crystal; space group; system; method; remark; result
bare Ru(0001); -; "reaction HfCl4 → HfCl3* + Cl* at a full inhibitor layer of thiophene (bound by thiophene → C4H4S*; 2.5 per nm²), 1.57 nm² cell, gas at 10 Pa"; transition-state theory on rev-vdW-DF2//r2SCAN+rVV10; "not checked against measurements; an unconfirmed saddle; the product can fall back, so it assumes a further step that takes 1 s; with estimated vibrations"; "log10 of the net rate per site in s⁻¹, ignoring competing reactions (150 °C) -3.8; log10 of the net rate per site in s⁻¹, ignoring competing reactions (250 °C) -5.6; log10 of the net rate per site in s⁻¹, ignoring competing reactions (350 °C) -6.8"
zinc-blende ZnSe; F-43m; interstitial Ru; DD-RSH-CAM; "a lower state may be missing; this method missed its lab check"; "highest stable charge 2 e; lowest stable charge 0.00 e"
gas-phase dissociative ionization e⁻ + CoCp(C2H4)2 → CoCp(C2H4)⁺ + C2H4 + 2 e⁻; -; -; ωB97M-V//ωB97X-D3(BJ); "not checked against measurements; the double hybrid and the other functionals disagree"; thermochemical threshold energy at 0 K 7.14 eV
amorphous In-Ga-Zn oxide (In:Ga:Zn = 5:1:3); -; "In atom (bonded to 5 O; to 6 O without the defect; 2.72 Å from the defect) at interstitial H (charge -1; as a hydroxyl; nearest metals Zn at 2.4 Å, In at 2.6 Å, In at 2.7 Å, In at 2.7 Å and In at 2.8 Å)"; r2SCAN; "such values missed their lab check, which had only other elements; a learned potential made the glass; it may ionize in a larger cell; metals trap two of the electrons, and in HSE06 such forms are almost never as stable as charge +1"; "quadrupole coupling C_Q of ¹¹⁵In -171 MHz; field-gradient asymmetry η 0.12"
Si(100)-2×1 surface saturated with H–Si–Si–OH dimers, all oriented the same way within a row; -; "C atom (in a molecule with no bond to the surface; bonded to 3 H and C) of intact adsorbed acetic acid, surface coverage 0.85 nm⁻²"; HSE06 ΔSCF on r2SCAN+rVV10 geometries; at best metastable, as a reacted form is lower; core-level C 1s binding energy (from the vacuum level of the adsorbate-free surface, calibrated to one measured line) 290.25 eV
CuCl + SiHCl₃ → Cu(SiCl₃) + HCl (silylation, gas phase); -; -; ωB97M-V//ωB97X-D3(BJ); not checked against measurements; "reaction enthalpy at 298 K 52.6 kJ/mol; Gibbs energy of reaction at 100 °C and 1 bar 54.4 kJ/mol; Gibbs energy of reaction at 200 °C and 1 bar 55.1 kJ/mol; Gibbs energy of reaction at 300 °C and 1 bar 55.8 kJ/mol; Gibbs energy of reaction at 400 °C and 1 bar 56.5 kJ/mol"
aqueous reaction of HF₂⁻ and NH₄⁺ with Si(OH)₃-NHSiH₃ (a model cluster for Si3N4) that breaks the Si–N bond; -; 3 extra explicit H2O, [preassociated etchant] = 1 M, associative mechanism; LC-ωPBE-D3(BJ)/SMD//B3LYP-D4; this method missed its lab check; "Gibbs energy of the reactant complex relative to the separated reactants (25 °C) 10.7 kJ/mol; Gibbs energy of the first transition state relative to the separated reactants (Si-F forms, 25 °C) 54.0 kJ/mol; Gibbs energy of the first intermediate relative to the separated reactants (adduct, 25 °C) 32.3 kJ/mol; Gibbs energy of the second transition state relative to the separated reactants (H transfer, 25 °C) 43.0 kJ/mol; Gibbs energy of the second intermediate relative to the separated reactants (adduct, 25 °C) 3.7 kJ/mol; Gibbs energy of the product complex relative to the separated reactants (25 °C) -19.3 kJ/mol"
otherwise H-covered Ge(001)-2×1, with its top layer of Si; -; "band of the Si-H stretch of SiH2 bonded to two Ge (the lower in wavenumber of 2 such; one mode per cell) at the reacting site before the step Cl* + H* → HCl(g) (with both atoms from the first of two neighbouring top atoms that aren't dimerised (SiH-Cl and SiH-H); each site atom also has an outer H), 2.6 nm² supercell"; r2SCAN+rVV10; "not checked against measurements; this method's intensities are noisy on Si and Ge, and weak ones by twofold or more"; infrared intensity (per cell, field normal to the surface) 1.0 km/mol
loss of one H atom from adsorbed CH₃CH to the Ir(211) surface, leaving CH₂CH* and H*; -; -; harmonic transition-state theory on RPBE//rev-vdW-DF2; -; "log10 of the forward rate constant in s⁻¹ (200 °C) 9.0; log10 of the forward rate constant in s⁻¹ (300 °C) 9.6; log10 of the forward rate constant in s⁻¹ (400 °C) 10.0; log10 of the backward rate constant in s⁻¹ (300 °C, per site at unit coverages) 5.8"
o-ZrO₂ (Pca21) with Ce on 12.5% of cation sites in a clustered arrangement; -; σ = 0, Zr₂₈Ce₄O₆₄ supercell; r2SCAN+rVV10; not checked against measurements; mean optical permittivity 5.30
pristine W(110); -; "reaction Hf(OtBu)4 → Hf(OtBu)3* + OtBu* (Hf(OtBu)4 = tetrakis(tert-butoxo)hafnium) at a full inhibitor layer of butylphosphonic acid (bound by BuPO3H2 → PC4H10O3* + ½ H2; 5.4 per nm²), 1.48 nm² surface unit cell"; rev-vdW-DF2//r2SCAN+rVV10; "not checked against measurements; a structure isn't fully relaxed; a surface atom is drawn up, over an unknown barrier; the top may be a constrained point on the way into the layer"; "transition-state energy (relative to the separated reactants) 9.12 eV; shift of the transition-state energy by the inhibitor (inhibited less uninhibited surface, each at its best site) 11.36 eV"
W_In-H complex near the a-Al₂O₃/a-In₃GaZn₂O₈ interface; -; 2.5 Å deep in a-In₃GaZn₂O₈, measured from interface 1; HSE06; "one site in one model; one charge is only metastable; the glass itself may hold the carrier; includes a wider rearrangement of the stack; its depth differs with its charge; this method missed its lab check"; transition level above valence band of amorphous In3GaZn2O8 (+4/+2) 2.75 eV
Al(CH₃)Br₂* fragmentation step giving AlBr₂* + CH₃* on an Mo(321) slab; -; -; r2SCAN+rVV10//rev-vdW-DF2; "the same calculation in rev-vdW-DF2 missed its lab check; only an estimate, as no saddle converged; a reactant or product has no intact minimum"; energy of the transition state relative to the gas-phase reactant -2.11 eV
the gas-phase reaction WO2Cl2 + NH3 → WO2Cl(NH2) + HCl; -; -; transition-state theory on PBE0-D3(BJ); "not checked against measurements; the barrier from the reactants' complex may be much higher"; "log10 of the rate per molecule in s⁻¹ under 100 Pa of the co-reactant (200 °C) -3.2; log10 of the rate per molecule in s⁻¹ under 100 Pa of the co-reactant (300 °C) -2.2; log10 of the rate per molecule in s⁻¹ under 100 Pa of the co-reactant (400 °C) -1.4"
amorphous Ta₂O₅ with 4.7 OH/nm²; -; "reaction O-H* + Ru(EtCp)2 → O-Ru(EtCp)* + EtCpH (Ru(EtCp)2 = bis(ethylcyclopentadienyl)ruthenium) at a full inhibitor layer of aniline (bound by aniline + OH* → C6H6N* + H2O; 3.9 per nm²), less one molecule per cell,, surface cell area 1.27 nm², p = 10 Pa"; transition-state theory on HSE06-D3(BJ)//r2SCAN+rVV10; "not checked against measurements; crowded by its periodic images; from a constrained structure, not a true saddle; one patch of a glass that a learned potential made; the product can fall back, so it assumes a further step that takes 1 s; the slab has a lower form; with estimated vibrations"; "log10 of the net rate per site in s⁻¹, ignoring competing reactions (150 °C) -21.8; log10 of the net rate per site in s⁻¹, ignoring competing reactions (250 °C) -16.8; log10 of the net rate per site in s⁻¹, ignoring competing reactions (350 °C) -13.4"
the reaction CH3NH* → CH3* + NH* on Al/Ni-terminated NiAl(110); -; -; rev-vdW-DF2; this method missed its lab check; activation barrier from the adsorbed reactant 1.66 eV
gaseous ScH2; -; name: scandium dihydride; binary-encounter-Bethe (BEB) theory on Hartree-Fock orbitals with an ωB97M-V threshold; "not checked against measurements; Hartree-Fock's electronic state may differ from DFT's"; "peak total electron-impact ionization cross section 5.75 Å²; electron energy at the peak of the ionization cross section 54 eV"
P21/c-Hf₀.₂₅Zr₀.₇₅O₂; -; 0 GPa, Zr₂₄Hf₈O₆₄ quasirandom supercell, single configuration; HSE06; -; computed band gap 5.36 eV
initially clean amorphous Al₂O₃ after adsorption of 14.4 HF/nm²; -; surface unit cell of 1.11 nm²; r2SCAN+rVV10; "a rebuilt layer, which a real surface needn't reach; from a provisional projection; one patch of a glass that a learned potential made; the slab may be too thin"; "mean ICOHP of the intact back bonds to Al before the modification (surface O bonded to 1 H of the added atoms) -6.37 eV; mean ICOHP of the intact back bonds to Al after the modification (surface O bonded to 1 H of the added atoms) -5.31 eV"
isolated neutral Y–Sn atom pair; -; CM-frame energies, classical scattering off the repulsive wall of the lowest electronic state found; scalar-relativistic LDA; not checked against measurements; "momentum-transfer cross section (at 100 eV) 5.33 Å²; momentum-transfer cross section (at 300 eV) 3.30 Å²; momentum-transfer cross section (at 1000 eV) 1.84 Å²; momentum-transfer cross section (at 3000 eV) 0.977 Å²"
wurtzite AlN with Gd on 16.7% of the cation sites; -; (0001) film at -1% biaxial strain, one quasi-random Al40Gd8N48 cell, uniform polarization reversal through the layered hexagonal structure; PBEsol; -; spontaneous polarization (half the charge switched along c) 125.4 μC/cm²
isolated neutral Mn–Hf atom pair; -; lowest-energy electronic state found; scalar-relativistic r2SCAN; -; "highest occupied orbital energy (0.3 Å apart) -5.58 eV; highest occupied orbital energy (0.35 Å apart) -5.70 eV; highest occupied orbital energy (0.4 Å apart) -5.19 eV; highest occupied orbital energy (0.45 Å apart) -3.51 eV; highest occupied orbital energy (0.5 Å apart) -3.68 eV; highest occupied orbital energy (0.6 Å apart) -2.97 eV"
fluorosilicate glass (SiOF) with 7 atomic percent fluorine (model composition Si₃₆F₈O₆₈); -; one Ar atom, closest guest–host pair Ar···O at 2.72 Å, in one cell's bottleneck, bounded by a ring of 7 Si plus 7 O and centred 2.01 Å from the nearest atom of the glass without the guest; r2SCAN on r2SCAN+rVV10 geometries; "not checked against measurements; the glass is a bond-switching model"; "barrier to permeation (highest point of the easiest path through the glass, relative to the free gas) 1.02 eV; barrier to diffusion (highest point of the easiest path through the glass, relative to the lowest site) 1.10 eV"
I⁻ production by DEA to gas-phase WO₂I₂ with WO₂I as the neutral fragment; -; -; ωB97M-V//ωB97X-D3(BJ); not checked against measurements; thermochemical threshold energy at 0 K 0.13 eV
gas-phase reaction Ru(chd)(CO)2 + Si(OH)3(Si(OH)3) → Ru(Si(OH)3)2(chd)(CO)2; -; "second reactant: a molecular model of an oxygen vacancy, which is an Si-Si bond; surface modeled: silica; chd: 1,3-cyclohexadiene"; ωB97X-D3(BJ); -; Hirshfeld charge on the Ru in the product 0.22 e
non-crystalline In–Ga–Zn oxide with [In]:[Ga]:[Zn] = 2:1:1; -; "O atom (bonded to 1 In and 2 Ga; 3.38 Å from the defect) at interstitial H (charge +1; as a hydroxyl; nearest metals Ga at 2.5 Å, In at 2.7 Å, In at 3.0 Å, In at 3.3 Å and Zn at 3.5 Å)"; HSE06 on r2SCAN geometries; "such values missed their lab check; a learned potential made the glass"; quadrupole coupling C_Q of ¹⁷O 5.13 MHz
one K atom on free-standing monolayer h-BN with a single N vacancy; -; -; r2SCAN+rVV10; not checked against measurements; "barrier to pass through the sheet from where it lands (from above) 7.66 eV; barrier to pass through the sheet from where it lands (from below) 7.66 eV"
stepped Rh(211) with one Rh atom at a depth of 2.2 Å replaced by O; -; relaxed O position: off-site; BEEF-vdW on rescaled rev-vdW-DF2 geometries; "the same calculation in rev-vdW-DF2 missed its lab check on pure metals; metastable, as the impurity lies over 1 eV lower away from the site"; "substitution energy (O taken from gaseous H2O minus H2, Rh returned to solid Rh) 3.35 eV; segregation energy (from the like site 4.5 Å deep, negative if this site is favored) -0.25 eV"
amorphous SiO₂ with 4.1 OH groups/nm²; -; N atom (bonded to 2 C and Zr, and to Si of the surface) of intact adsorbed Zr(NMe2)4, surface coverage 0.69 nm⁻²; r2SCAN ΔSCF on r2SCAN+rVV10 geometries; "its lab check passed, but had no case like this; one small patch, and a learned potential made the glass; the surface is metastable, as it has a lower form; at best metastable, as a reacted form is lower"; core-level N 1s binding energy (from the vacuum level of the adsorbate-free surface, calibrated to one measured line) 403.71 eV
Rh₂Si; Pnma; stoichiometric compound; r2SCAN + transition-state theory with r2SCAN vibrations; "this method missed its lab check on diffusion in compounds; a lower path may exist"; "Arrhenius activation energy at 300 °C of the net-transport (not tracer) diffusivity of whole formula units (along b) 3.81 eV; log10 of the net-transport (not tracer) diffusivity of whole formula units in cm²/s at 100 °C (along b) -51.5; log10 of the net-transport (not tracer) diffusivity of whole formula units in cm²/s at 300 °C (along b) -33.5; log10 of the net-transport (not tracer) diffusivity of whole formula units in cm²/s at 400 °C (along b) -28.5; prefactor of the net-transport (not tracer) diffusivity of whole formula units (along b) 1 cm²/s; activation volume of the net-transport (not tracer) diffusivity of whole formula units (along b) 1.25 atomic volumes"
single Au_ad on clean NiSi(010) (standard Pnma setting, b shorter than a and c); -; -; transition-state theory on r2SCAN+rVV10; "this method missed its lab check on barriers; a lower route may have been missed; the thin slab distorts; the surface is metastable, as it has a lower form"; "rate per path of hopping in the second easiest direction (25 °C) 9.2e-10 s⁻¹; rate per path of hopping in the second easiest direction (100 °C) 1.8e-05 s⁻¹; rate per path of hopping in the second easiest direction (250 °C) 1.4 s⁻¹; rate per path of hopping in the second easiest direction (400 °C) 700 s⁻¹"
breaking of the Si-O bond of SiH₃-OH with H₃PO₄ as the aqueous etchant; -; associative attack at 1 molar etchant, with 3 more water molecules included explicitly; DLPNO-CCSD(T)/CBS//B3LYP-D4 plus ωB97M-V/SMD solvation; this method missed its lab check; "Gibbs energy of the reactant complex relative to the separated reactants (25 °C) 16.7 kJ/mol; Gibbs energy of the first transition state relative to the separated reactants (Si-O forms and 2 H transfers, 25 °C) 72.9 kJ/mol; Gibbs energy of the intermediate relative to the separated reactants (adduct, 25 °C) 33.0 kJ/mol; Gibbs energy of the product complex relative to the separated reactants (25 °C) 11.5 kJ/mol"